Within r2SCAN meta-GGA, La3FeAl3Ge2 [P-62m] is found to have a fractional change in magnetic moment per fractional change in volume of 0.78 and a bulk modulus of 69.5 GPa. Within r2SCAN meta-GGA, YMg9Cu2 [I41/amd] is found to have an electric field gradient V_zz at Y of -1.27 ×10²¹ V/m², an EFG asymmetry parameter η at the Y site of 0.00, an electric field gradient V_zz at Cu of 0.68 ×10²¹ V/m², an EFG asymmetry parameter η at the Cu site of 0.23, a magnitude of the Cu quadrupole coupling constant of 3.61 MHz and a highest NQR transition frequency for Cu of 1.82 MHz. Within r2SCAN shifted to the HSE06 gap, CuSeO₃ [P1̄] is found to have a long-wavelength limit of the optical refractive index n_∞ of 1.97, an optical dielectric constant of 3.87, an optical constant n at 589 nm of 2.04, a birefringence Δn at long wavelengths of 0.197, a birefringence Δn at 589 nm of 0.242 and an Abbe number (ν_d) of 16. Ti₃Cu₄Sn₂ [P6̄2m] was studied in r2SCAN meta-GGA, where its heat of formation equals -0.13 eV atom⁻¹. Within r2SCAN meta-GGA, EuCrO4(OH) [P21/c] is found to have an avg. Bader charge (Eu) of 2.22 e, an avg. Bader charge (Cr) of 2.22 e, an avg. Bader charge (O) of -1.01 e and an avg. Bader charge (H) of 0.60 e. Y₂Rh₃Sb [P6₃/mmc] was studied in r2SCAN meta-GGA, where its mean imaginary part of the interband dielectric function from 800 to 2500 nm equals 35. FrRbSnO3 [C2/c] was studied in r2SCAN meta-GGA, where its electric field gradient V_zz at Sn equals 10.3 ×10²¹ V/m² and its EFG asymmetry parameter η at the Sn site equals 0.95. K₈CaTe₆ [I4̄2m] was studied in r2SCAN+rVV10, where its electric field gradient V_zz at K equals 0.93 ×10²¹ V/m², its EFG asymmetry parameter η at the K site equals 0.69, its magnitude of the K quadrupole coupling constant equals 1.36 MHz, its highest NQR transition frequency for K equals 0.733 MHz, its electric field gradient V_zz at Ca equals 2.50 ×10²¹ V/m² and its EFG asymmetry parameter η at the Ca site equals 0.00. Within r2SCAN+rVV10, Si2H2S3 [P-421c] is found to have an energy separation between the two highest valence bands of 0.00 eV. PbInPuBr₆ [P3̄1c] was studied in HSE06 hybrid DFT, where its theoretical minimum direct band gap equals 2.62 eV. Within r2SCAN meta-GGA, Pd2OF2 [P1] is found to have an occupation n_4d per Pd atom of 8.5, a Pd 4d-band center vs. VBM (occupied states) of -2.41 eV, an occupation n_2p per O atom of 4.8, an O 2p-band center vs. VBM (occupied states) of -5.20 eV, an occupation n_2p per F atom of 5.6 and a F 2p-band center vs. VBM (occupied states) of -4.86 eV. RbTl₅Cl₆ [C2/m] was studied in r2SCAN+rVV10, where its electron effective mass along a direction 17° from [001] equals 0.44 m₀, its electron effective mass m_e* along the b direction equals 0.49 m₀ and its effective electron mass at 17° to the a* axis equals 0.50 m₀. Within r2SCAN meta-GGA, Ba₃Ca₁₃ [Amm2] is found to have a resistivity–mean free path product along the worst axis of 49.8 ×10⁻¹⁶ Ω m² and a current spin polarization of -4 %. ScTi₃Rh₄ [P4/mmm] was studied in r2SCAN meta-GGA, where its incompressibility equals 184 GPa. Cs3LiCe2Se6 [C2/m] was studied in r2SCAN+rVV10, where its heat of formation equals -1.70 eV atom⁻¹. LaRhSbO [P4/nmm] was studied in r2SCAN meta-GGA, where its magnitude of the O quadrupole coupling constant equals 0.374 MHz and its highest NQR transition frequency for O equals 0.112 MHz.